When the Sn_Hf-Sn_Hf associate in monoclinic hafnia (energetically preferred configuration in each charge state) is calculated with DD-r2SCAN (remark: the supercell may bias an open shell's anisotropy; not checked against measurements), the lowest principal value of the elastic dipole tensor for q = +1, EF = E_VBM (positive = expansive) is -5.2 eV, the intermediate principal double-force moment of the defect (elastic dipole, positive = expansive), charge +1, Fermi level at the top of the valence band is 1.9 eV and the largest principal value of the elastic dipole tensor in charge state +1 with the Fermi level at the VBM (positive for lattice expansion) is 5.3 eV. When SiBr2Cl2(ads) → SiBrCl2(ads) + Br(ads) on clean Si-terminated ZrSi2(021), axes c < a < b is calculated with RPBE//rev-vdW-DF2 (remark: DFT didn't follow the whole path; the reactant is unbound in this method, so this means little), the forward activation barrier from the adsorbed reactant is 0.53 eV. When Be-doped wurtzite ZnO with Be on 25% of cation sites ((0001) film, εxx = εyy = -2%, single SQS cell (Zn36Be12O48), lowest unconstrained switching pathway found, 48 f.u. switched) is calculated with r2SCAN+rVV10 (remark: not checked against measurements), the polarization reversal barrier is 54.9 meV per formula unit. We ran DFT-r2SCAN on the 12 non-hydroxyl O atoms (those within 4 Å of the defect) at interstitial H (charge +1; as a hydroxyl; nearest metals Ga at 2.4 Å, Ga at 2.4 Å, Ga at 2.8 Å, Ga at 3.0 Å and Ga at 3.1 Å) in amorphous oxide of Ga and Zn in the atomic ratio 5:1 (remark: not checked against measurements; a learned potential made the glass; without the cell's charged background, about 0.2 eV higher per unit of positive charge) and found that its mean initial-state chemical shift in O 1s binding energy with respect to the same sites in the defect-free host is 0.20 eV. When an extra K atom in amorphous Ru72B28 (relaxed from the largest voids, mean over sites) is calculated with RPBE on r2SCAN geometries (remark: not checked against measurements; a learned potential made the glass), the insertion energy relative to bulk K is 4.80 eV. We ran transition-state theory on r2SCAN+rVV10 on the reaction Si-N + HBr → Si-Br + H-N of one molecule with one Si-N bond in glassy Si4O5N2 (for one typical Si–N bond of length 1.73 Å, Si bound to 3 O and 1 N, departing N bound to 3 Si, Si–N–Si angles of 111° and 117° to this bond) (remark: not checked against measurements; a learned potential made the glass; the highest of 2 saddles; the attacked bond doesn't fully break; no tunnelling or back reaction) and found that its log10(A/s⁻¹) at 900 °C (ZPE term included in A) is 12.2. When the Pb_B defect in c-boron phosphide (using elemental reference phases for the atomic chemical potentials) is calculated with r2SCAN with HSE06 band edges (remark: not converged with the cell's size; not checked against measurements), the defect formation energy with EF halfway between the VBM and CBM is 6.50 eV and the favored charge state for the Fermi level at the gap center is 1 e. We ran B3LYP-D4/C-PCM on transition state 1 of the Y(OH)2(H2O)-OY(OH)2(H2O) + HF2⁻ reaction in water (Y–O scission, cluster model of Y2O3) (3 further explicit waters, etchant at 1 mol/L, a path on which the metal first binds the new group; at this point: Y-F forms) and found that its modulus of the imaginary frequency ωi is 107 1/cm and its bond angle between the attacking and departing groups is 141 degrees. When an In atom (bonded to 5 O; 3.96 Å from the defect) at interstitial H (charge +1; as a hydroxyl; nearest metals Ga at 2.4 Å, In at 2.8 Å, Ga at 2.8 Å, Ga at 3.0 Å and In at 3.1 Å) in amorphous In-Ga-Zn oxide (In:Ga:Zn = 1:4:1) is calculated with LAK on r2SCAN geometries (remark: such values missed their lab check, which had only other elements; a learned potential made the glass), the C_Q (e²qQ/h) of ¹¹⁵In is 392 MHz. We ran PBEsol ΔSCF on r2SCAN+rVV10 geometries on a C atom (in C12H21O5Ti; bonded to 3 C and Ti; C-C 1.38 to 1.52 Å, C-Ti 2.65 Å; one of 2 alike) of the adsorbed product of the step O-Ti(C5Me5)(OMe)2* + O3 → O-Ti(OMe)2(C5Me5O3)* (earlier: Ti(C5Me5)(OMe)3 binds at O-H and loses OMe as MeOH) on α-cristobalite SiO2(101) surface with 4.9 single silanol groups per nm² (surface concentration Γ = 0.61 nm⁻²) (remark: not checked against measurements; the product may have lower forms) and found that its core-level C 1s binding-energy shift (relative to C bonded to 3 C and Ti in gaseous Ti(C5Me5)(OMe)3) is 0.29 eV. When one N2 molecule in glassy GeO2 (at one cell's bottleneck, in a ring of 7 Ge and 7 O atoms, centred 2.2 Å from the nearest atom of the undisturbed glass, closest contact N to O 2.55 Å) is calculated with rev-vdW-DF2 on r2SCAN+rVV10 geometries (remark: not checked against measurements; a learned potential made the glass), the ETS − E_gas for permeation (TS: highest point of the easiest path through the glass, gas: free-gas reference state) is 0.75 eV and the activation energy for diffusion, from the most stable site to the top of the easiest path through the glass is 0.94 eV. We ran RPBE on rescaled r2SCAN geometries on Cl bound to the N vacancy in molybdenum mononitride (Pnma, orthorhombic) (remark: not checked against measurements; the small cell strains the interstitial, raising its energy) and found that its log10 of the vacancy concentration per host atom required to trap 50% of the Cl at 100 °C is -48.9, its log10 of the vacancy concentration per host atom required to trap 50% of the Cl at 400 °C is -27.1 and its log10 of the vacancy concentration per host atom required to trap 50% of the Cl at 800 °C is -16.9.